monoclinic ZrO2 (P21/c), Ca on Zr's site next to Sc on Zr's site by PBE0 (remark: the host may rearrange around Ca_Zr–Sc_Zr(-1)) => charge-state transition level (-1/-3) referenced to the VBM 2.01 eV
Sr2CoTaO6 (Fm-3m, No. 225), V_O defect by r2SCAN with HSE06 band edges (remark: further charges may be stable) => charge-state transition level (+2/+1) referenced to the VBM 1.87 eV, charge-state transition level (+2/+1) under the CBM 2.11 eV, charge-state transition level (+1/0) referenced to the VBM 3.08 eV, charge-state transition level (+1/0) under the CBM 0.90 eV
ZnAlAsSe (R3m, No. 160), N_Se defect by HSE => charge-state transition level (0/-1) referenced to the VBM 0.08 eV, charge-state transition level (0/-1) under the CBM 2.34 eV
delafossite CuGaO2 (R-3m, No. 166), Mg_Cu defect by r2SCAN with HSE06 band edges (remark: further charges may be stable) => charge-state transition level (+1/0) referenced to the VBM 2.38 eV, charge-state transition level (+1/0) under the CBM 0.07 eV
Ba2P2TeO9 (P-1, No. 2), H_i defect by HSE => charge-state transition level (+1/-1) referenced to the VBM 3.45 eV, charge-state transition level (+1/-1) under the CBM 1.71 eV
Be2Si2AsP3 (C2, No. 5), C_As defect by r2SCAN with HSE06 band edges => charge-state transition level (0/-1) referenced to the VBM 0.06 eV, charge-state transition level (0/-1) under the CBM 1.62 eV
Ag2InBSe4 (I-4, No. 82), V_B defect by r2SCAN with HSE06 band edges (remark: further charges may be stable) => charge-state transition level (+1/0) referenced to the VBM 0.12 eV, charge-state transition level (+1/0) under the CBM 1.39 eV
Zn3In2Se6 (R3, No. 146), F_Se defect, on the 9b lattice site at 0.04, 0.37, 0.46 by HSE => charge-state transition level (+1/-1) referenced to the VBM 1.32 eV, charge-state transition level (+1/-1) under the CBM 0.56 eV